tetragonal Ca2TiNbO6 (calcium titanium niobium oxide) (P4/mmm) | PBE | density of states within about 0.2 eV of the Fermi level: 0.200 states/eV per atom
rhombohedral Ni-Cu-Sn compound Ni3Cu3Sn2 (R-3m) | PW91 | density of states within about 0.2 eV of the Fermi level: 0.439 states/eV per atom
orthorhombic MnCoB2 (manganese cobalt boride) (Pmn2_1) | r2SCAN | density of states within about 0.2 eV of the Fermi level: 0.339 states/eV per atom | spin polarisation near the Fermi level: -47.42 % | largest spin moment on one atom: 2.380 μB
hexagonal Ir3Ti3GeSi2 (P-6), -1% (0001) biaxial strain | rSCAN | density of states within about 0.2 eV of the Fermi level: 0.595 states/eV per atom
rock-salt HfN | SCAN | density of states within about 0.2 eV of the Fermi level: 0.292 states/eV per atom | mean Fermi velocity: 11.29 10⁵ m/s
trigonal WTaSSe3 (P3m1), -0.75% (0001) biaxial strain | r²SCAN+rVV10 | density of states within about 0.2 eV of the Fermi level: 0.406 states/eV per atom | energy relative to the unstrained cell: 1.839 meV/atom | mean in-plane stress, positive in tension: -1.835 GPa
orthorhombic Fe-Co-Pt-Ni compound FeCoPtNi (Pmmm) | LDA | density of states within about 0.2 eV of the Fermi level: 0.800 states/eV per atom | mean Fermi velocity: 3.503 10⁵ m/s | spin polarisation near the Fermi level: -39.16 % | largest spin moment on one atom: 2.821 μB
Fe3PtNi3 (R3m), +2.4% biaxial strain in the (0001) plane | PBE | density of states within about 0.2 eV of the Fermi level: 1.066 states/eV per atom | spin polarisation near the Fermi level: -68.25 % | largest spin moment on one atom: 2.827 μB | mean in-plane stress, positive in tension: 6.566 GPa